DFT results

CaPCl (I4mm) by DFT-PBE (remark: doubtful: it includes the strain energy of another functional's geometry) → formation enthalpy -0.86 eV atom⁻¹